First-principles data

Measurements on Zr3N4 (cubic (c-Zr3N4), I-43d) find a band gap of 1.6 eV and a density of 7.15 g/cm³. At the HSE06 level, orthorhombic zirconium(IV) nitride shows a calculated least direct gap of 0.65 eV, a density of 6.71 g/cm³ and an energy above competing phases of 72 meV/atom.

At the r2SCAN level, Sc₉Mg₃O₂ in P3̄m1, #164 shows an elongation of the equilibrium shape of 1, a flatness of the equilibrium shape of 1.05, a share of the equilibrium shape on its main form of face of 37 %, a mean surface energy of the equilibrium shape of 1.171 J/m², a formation energy of a 5 nm particle of -0.729 eV per atom and a sphericity of the equilibrium shape of 0.93.

According to r2SCAN, HfNb₃C₄ in Pm3̄m, #221 has a density of 9.09 g/cm³, an energy above competing phases of 13 meV/atom, a cohesive energy of 7.76 eV/atom and a states at Fermi level of 0.31 per eV per atom.

At the r2SCANh level, V_Se× in olivine-type Mg₂SiSe₄ (Se-rich) shows a formation energy of 2.66 eV.

When SiC (6H, P63mc) is measured, the electron affinity is 3.8 eV. When SiC (cubic, F-43m) is measured, the ionisation energy is 7 eV (photoemission threshold). At the r2SCAN+rVV10 level, the (11-20) surface of 6H-SiC in P63mc (atoms: as cut) shows a semilocal ionisation energy of 6.01 eV and a semilocal electron affinity of 3.66 eV.

At the r2SCAN level, ScNbSb in I4/mmm, #139 shows a calculated band gap of 0.00 eV.

Measurements on Cs2Zn3S4 (Ibam) find a density of 4.22 g/cm³ (Cs2Mn3S4 type, directly measured density). According to r2SCAN+rVV10, Cs2Zn3S4 in Ibam has a density of 4.34 g/cm³, an energy above competing phases of -40 meV/atom and a cohesive energy of 3.29 eV/atom.

According to r2SCAN, the YNi₄P₂(100) surface in P4₂/mnm, #136 has an adsorption energy of whole NH3 in r2SCAN of -1.16 eV.

At the r2SCAN level, RhN in Fm-3m (remark: the magnetic order is undecided) shows a net magnetic moment of 0.09 μB per atom.

At the r2SCAN level, Ag₁₆Cd₇RuSi₈O₃₂ in P1, #1 shows a density of 6.41 g/cm³, an energy above competing phases of 99 meV/atom and a cohesive energy of 4.38 eV/atom.

At the HSE06 level, MgCdSeS in P3m1, #156 shows a net magnetic moment of 0.00 μB per atom.

At the r2SCAN level, the Hf₅Sb₃(101̄1) surface in P6₃/mcm, #193 shows a work function of 3.73 eV.

According to r2SCAN+U+rVV10, Si₂Te in P1̄, #2 has a shear modulus of 23 GPa and a Young's modulus of 55 GPa.

At the r2SCAN level, Zr₆CN₅ in C2/m, #12 shows a shear modulus of 163 GPa and a Young's modulus of 403 GPa.

According to r2SCAN, Clᵢ in Mg₆Zn₇ in R3̄m, #166 has a binding energy of one added Cl atom of 0.16 eV, a volume that one added Cl atom takes up of 30.8 Å³ and a change of the cell's net moment with one Cl atom added of 0.00 μB.

According to DD-r2SCANH with spin-orbit coupling, CdAlSbS in R3m, #160 has a calculated band gap of 1.07 eV.